Calculated properties

## PaI4F (I4/m)
r2SCAN+rVV10 results
average volume per atom: 40 Å³ per atom

## Sr4Zn2AlSi5 (P-6m2)
DFT-r2SCAN results
interband part of Im ε(ω) at a photon energy of 3 eV: 17
interband part of Im ε(ω) at a photon energy of 5 eV: 6.7

## Ba2EuO4 (I4/mmm, #139), europium-151 Mössbauer spectra
DFT-r2SCAN results
Eu Mössbauer shift δ (w.r.t. EuF3): 7.6 mm/s

## Ca2FeO4 (I4/mmm, #139)
r2SCAN+U results
principal EFG component Vzz at the Ca site: -2.59 ×10²¹ V/m²
asymmetry parameter of the electric field gradient at Ca: 0.00
absolute value of eQV_zz/h at the calcium nucleus: 2.55 MHz
maximum calcium nuclear quadrupole resonance (NQR) frequency: 0.547 MHz
principal EFG component Vzz at the Fe site: -0.72 ×10²¹ V/m²
asymmetry parameter of the electric field gradient at Fe: 0.00

## NaTlCl4 (I41/a)
r2SCAN+SOC results
SOC-corrected r2SCAN band gap: 2.46 eV

## Au4In3Sb3 (P3m1)
DFT-r2SCAN results
elastic constant C11: 97.6 GPa
elastic constant C12: 70.5 GPa
elastic constant C13: 63.0 GPa
elastic constant C33: 118 GPa
elastic constant C44: 9.3 GPa
elastic constant C14: -5.4 GPa

## NaHgF3 (P2_13, #198)
DFT-r2SCAN results
energy separation ΔE to the next valence band: 0.00 eV

## AcNiPuO6 (P312, #149)
r2SCAN+U results
minimum plutonium–oxygen bond distance d_min: 2.00 Å
minimum nickel–oxygen bond distance d_min: 2.07 Å
minimum actinium–oxygen bond distance d_min: 2.52 Å

## RbGdSe2 (R-3m, #166)
r2SCAN+rVV10 results
modulus of rigidity (G): 24.9 GPa
elastic modulus: 61.9 GPa
negative ratio of transverse to axial strain: 0.24
volumetric mass density: 5.41 g/cm3
incompressibility K: 40.4 GPa
universal anisotropy: 0.72

## SrZrAs2 (R-3m, #166)
r2SCAN+rVV10 results
modulus of rigidity (G): 49.3 GPa
elastic modulus: 121 GPa
negative ratio of transverse to axial strain: 0.23
volumetric mass density: 5.52 g/cm3
incompressibility K: 74.8 GPa
universal anisotropy: 0.92

## Y2RhPdGa4 (Amm2, #38)
DFT-r2SCAN results
interband part of Im ε(ω) at a photon energy of 3 eV: 11
interband part of Im ε(ω) at a photon energy of 5 eV: 10

## Cr2NiIr8 (C2/m, #12)
DFT-r2SCAN results
minimum chromium–iridium bond distance d_min: 2.62 Å
shortest Ir–Ir bond length: 2.65 Å
minimum nickel–iridium bond distance d_min: 2.68 Å

## Mo8Ru (I4/mmm)
DFT-r2SCAN results
shortest Mo–Mo bond length: 2.68 Å
minimum molybdenum–ruthenium bond distance d_min: 2.73 Å

## La2Pd2Bi (P4/mbm, #127)
r2SCAN+rVV10 results
interband part of Im ε(ω) at a photon energy of 0.5 eV: 38
interband part of Im ε(ω) at a photon energy of 0.75 eV: 24
interband part of Im ε(ω) at a photon energy of 1 eV: 30
interband part of Im ε(ω) at a photon energy of 1.25 eV: 28
interband part of Im ε(ω) at a photon energy of 1.5 eV: 22
interband part of Im ε(ω) at a photon energy of 2 eV: 15

## SrPbCl4 (I4_1/amd, #141)
DFT-HSE06 results
calculated band gap: 5.0 eV

## Y2MgCo2 (C2/c)
DFT-r2SCAN results
occupation n_4d per Y atom: 2.2
occupied Y 4d band centre relative to EF: -1.74 eV
occupation n_3d per Co atom: 7.9
occupied Co 3d band centre relative to EF: -1.91 eV